Simulation summary

With RPA, on RPBE's structures, we obtain for a (111)-oriented surface of SnPd<sub>6</sub>Sc (Fm-3m) (sites: 1) an adsorption energy of OH in the RPA of -0.83 eV. Calculations on a (001)-oriented surface of CuYSb<sub>2</sub> (P4/nmm) with RPA, on RPBE's structures yield an adsorption energy of OH in the RPA of -1.76 eV. Calculations on a (001)-oriented surface of BiBa<sub>2</sub> (I4/mmm) with RPA, on RPBE's structures (remark: relaxed again to a volume 9% larger than its try's) yield an adsorption energy of OH in the RPA of -0.61 eV. Calculations on a (0001)-oriented surface of discandium carbide (Sc<sub>2</sub>C) (P-3m1) with RPA, on RPBE's structures yield an adsorption energy of OH in the RPA of -2.77 eV.